DFT results

Within HSE06, near-interface V_O, monoclinic HfO2(001) on amorphous SiO2 (5.9 Å into the monoclinic HfO2 from interface 1, total charge 0, reaction: among the atoms of the O vacancy + H2, a step that breaks Hf-H, Hf-H and Hf-H and forms Hf-H and Hf-H) (remark: one path at one site in one model; a more direct path may be much lower; not checked against measurements) is found to have a transition-state energy, E_TS, with the bare neutral site and H2 in the gas phase as the energy zero of -0.63 eV.